formula	case	method	remark	result
gaseous CF3CHO	name: trifluoroacetaldehyde	binary-encounter-Bethe (BEB) theory on G0W0 levels//ωB97X-D3(BJ)	this method missed its lab check	peak total electron-impact ionisation cross-section 8.19 Å²
gaseous Fe(iPr-amd)2	name: bis(N,N'-diisopropylacetamidinato)iron	binary-encounter-Bethe (BEB) theory on G0W0 levels//ωB97X-D3(BJ)	not checked against measurements	peak total electron-impact ionisation cross-section 60.0 Å²; electron energy E_max at peak ionization cross section 76 eV
gaseous InMe3(NMe3)	name: trimethyl(trimethylamine)indium	binary-encounter-Bethe (BEB) theory on Hartree-Fock orbitals with an ωB97M-V threshold	this method missed its lab check	peak total electron-impact ionisation cross-section 23.9 Å²
gaseous AlCl2(OH)	name: dichloro(hydroxo)aluminium	binary-encounter-Bethe (BEB) theory on Hartree-Fock orbitals with an ωB97M-V threshold	this method missed its lab check	peak total electron-impact ionisation cross-section 9.96 Å²
gaseous P(NMe2)3	name: tris(dimethylamino)phosphine	binary-encounter-Bethe (BEB) theory on G0W0 levels//ωB97X-D3(BJ)	this method missed its lab check	peak total electron-impact ionisation cross-section 30.0 Å²
gaseous Te(OMe)2	name: dimethoxotellurium	binary-encounter-Bethe (BEB) theory on G0W0 levels//ωB97X-D3(BJ)	this method missed its lab check	peak total electron-impact ionisation cross-section 14.7 Å²
gaseous SiCpF3	name: (cyclopentadienyl)trifluorosilane	binary-encounter-Bethe (BEB) theory on G0W0 levels//ωB97X-D3(BJ)	this method missed its lab check	peak total electron-impact ionisation cross-section 16.8 Å²
gaseous AlCl2(NH2)	name: amidodichloroaluminium	binary-encounter-Bethe (BEB) theory on G0W0 levels//ωB97X-D3(BJ)	this method missed its lab check	peak total electron-impact ionisation cross-section 12.0 Å²
gaseous TiOI2	name: diiodooxotitanium	binary-encounter-Bethe (BEB) theory on G0W0 levels//ωB97X-D3(BJ)	not checked against measurements	peak total electron-impact ionisation cross-section 15.6 Å²; electron energy E_max at peak ionization cross section 60 eV
gaseous Sn(OH)	name: hydroxotin	binary-encounter-Bethe (BEB) theory on Hartree-Fock orbitals with an ωB97M-V threshold	this method missed its lab check	peak total electron-impact ionisation cross-section 6.27 Å²
gaseous NtBu	name: tert-butylnitrene	binary-encounter-Bethe (BEB) theory on G0W0 levels//ωB97X-D3(BJ)	this method missed its lab check	peak total electron-impact ionisation cross-section 13.1 Å²
gaseous CuCl(NMe3)	name: chloro(trimethylamine)copper	binary-encounter-Bethe (BEB) theory on G0W0 levels//ωB97X-D3(BJ)	not checked against measurements	peak total electron-impact ionisation cross-section 17.9 Å²; electron energy E_max at peak ionization cross section 88 eV
gaseous SnCl(NMe2)	name: chloro(dimethylamido)tin	binary-encounter-Bethe (BEB) theory on Hartree-Fock orbitals with an ωB97M-V threshold	this method missed its lab check	peak total electron-impact ionisation cross-section 15.1 Å²
gaseous Ti(OtBu)	name: (tert-butoxo)titanium	binary-encounter-Bethe (BEB) theory on G0W0 levels//ωB97X-D3(BJ)	not checked against measurements; a ground state's spin is unsure	peak total electron-impact ionisation cross-section 18.6 Å²; electron energy E_max at peak ionization cross section 71 eV
gaseous CHI3	name: triiodomethane	binary-encounter-Bethe (BEB) theory on G0W0 levels//ωB97X-D3(BJ)	this method missed its lab check	peak total electron-impact ionisation cross-section 19.0 Å²
gaseous TiBr2	name: titanium dibromide	binary-encounter-Bethe (BEB) theory on G0W0 levels//ωB97X-D3(BJ)	not checked against measurements	peak total electron-impact ionisation cross-section 12.7 Å²; electron energy E_max at peak ionization cross section 62 eV
gaseous Ta(NEtMe)3	name: tris(ethylmethylamido)tantalum	binary-encounter-Bethe (BEB) theory on G0W0 levels//ωB97X-D3(BJ)	not checked against measurements	peak total electron-impact ionisation cross-section 43.0 Å²; electron energy E_max at peak ionization cross section 68 eV
gaseous PdF(acac)	name: (acetylacetonato)fluoropalladium	binary-encounter-Bethe (BEB) theory on Hartree-Fock orbitals with an ωB97M-V threshold	not checked against measurements	peak total electron-impact ionisation cross-section 18.4 Å²; electron energy E_max at peak ionization cross section 92 eV
gaseous SnMeBr2	name: dibromo(methyl)tin	binary-encounter-Bethe (BEB) theory on Hartree-Fock orbitals with an ωB97M-V threshold	this method missed its lab check	peak total electron-impact ionisation cross-section 14.7 Å²
gaseous GeMe3(NHtBu)	name: (tert-butylamino)trimethylgermane	binary-encounter-Bethe (BEB) theory on G0W0 levels//ωB97X-D3(BJ)	this method missed its lab check	peak total electron-impact ionisation cross-section 28.0 Å²
gaseous SiEt4	name: tetraethylsilane	binary-encounter-Bethe (BEB) theory on Hartree-Fock orbitals with an ωB97M-V threshold	this method missed its lab check	peak total electron-impact ionisation cross-section 25.9 Å²
gaseous NMe2Pr	name: N,N-dimethylpropylamine	binary-encounter-Bethe (BEB) theory on G0W0 levels//ωB97X-D3(BJ)	this method missed its lab check	peak total electron-impact ionisation cross-section 17.5 Å²
gaseous WF4Cl2	name: dichlorotetrafluorotungsten	binary-encounter-Bethe (BEB) theory on G0W0 levels//ωB97X-D3(BJ)	not checked against measurements	peak total electron-impact ionisation cross-section 14.8 Å²; electron energy E_max at peak ionization cross section 93 eV
gaseous BMe2(acac)	name: (acetylacetonato)dimethylborane	binary-encounter-Bethe (BEB) theory on Hartree-Fock orbitals with an ωB97M-V threshold	this method missed its lab check	peak total electron-impact ionisation cross-section 21.0 Å²
gaseous TaHF3	name: trifluorohydridotantalum	binary-encounter-Bethe (BEB) theory on G0W0 levels//ωB97X-D3(BJ)	not checked against measurements	peak total electron-impact ionisation cross-section 8.32 Å²; electron energy E_max at peak ionization cross section 100 eV
gaseous SbOCl	name: chlorooxoantimony	binary-encounter-Bethe (BEB) theory on G0W0 levels//ωB97X-D3(BJ)	this method missed its lab check	peak total electron-impact ionisation cross-section 9.37 Å²
gaseous HfCp2(OMe)2	name: bis(cyclopentadienyl)dimethoxohafnium	binary-encounter-Bethe (BEB) theory on G0W0 levels//ωB97X-D3(BJ)	not checked against measurements	peak total electron-impact ionisation cross-section 39.0 Å²; electron energy E_max at peak ionization cross section 74 eV
gaseous Zn(OH)(Me-amd)	name: (N,N'-dimethylacetamidinato)(hydroxo)zinc	binary-encounter-Bethe (BEB) theory on Hartree-Fock orbitals with an ωB97M-V threshold	this method missed its lab check	peak total electron-impact ionisation cross-section 18.0 Å²
gaseous ZnCl(OCH2CF3)	name: chloro(2,2,2-trifluoroethoxo)zinc	binary-encounter-Bethe (BEB) theory on Hartree-Fock orbitals with an ωB97M-V threshold	this method missed its lab check	peak total electron-impact ionisation cross-section 12.8 Å²
gaseous SO2F2	name: sulfuryl fluoride	binary-encounter-Bethe (BEB) theory on Hartree-Fock orbitals with an ωB97M-V threshold	this method missed its lab check	peak total electron-impact ionisation cross-section 6.19 Å²
gaseous Co(acac)3	name: tris(acetylacetonato)cobalt	binary-encounter-Bethe (BEB) theory on G0W0 levels//ωB97X-D3(BJ)	not checked against measurements	peak total electron-impact ionisation cross-section 52.7 Å²; electron energy E_max at peak ionization cross section 82 eV
gaseous RhCp(CO)(py)	name: carbonyl(cyclopentadienyl)(pyridine)rhodium	binary-encounter-Bethe (BEB) theory on G0W0 levels//ωB97X-D3(BJ)	not checked against measurements	peak total electron-impact ionisation cross-section 37.5 Å²; electron energy E_max at peak ionization cross section 74 eV